Computed values

crystal	functional	remark	shortest Al-Ru distance (adsorbate Al, surface Ru) [Å]	shortest C-Ru distance (adsorbate C, surface Ru) [Å]	longest intra-adsorbate Al-C bond length [Å]	carbon–hydrogen bond length in the adsorbate [Å]
Al(CH3)2 adsorbed on Ru(10-11)	rev-vdW-DF2	some starts fell apart, so it may be short-lived	2.56	2.27	2.22	1.10